DFT results

| compound | symmetry | system | functional | remark | result |
|---|---|---|---|---|---|
| silicon (001) (clean, 2x1 reconstruction) | - | band of the bend of SiH bonded to three Si (2 modes per cell) at the reacting site after the step Ge2H6(g) → Ge2H5* + H* (at neighbouring atoms of two dimers in one row (bare Si and bare Si)), 2.4 nm² cell | r2SCAN+rVV10 | the product may have lower forms | intensity-weighted centroid of the harmonic frequencies 627 1/cm; harmonic vibrational frequency upon H-to-D isotopic substitution 461 1/cm |
| alpha-quartz SiO2 | P3221 | C on Si's site next to interstitial Na, charge +1, C1 symmetry, local vibrational mode: the 2nd highest of 5, in a phonon gap | HSE06 at r2SCAN's lattice | its lab check passed, but had no case like this | mode frequency (harmonic) 1024 1/cm |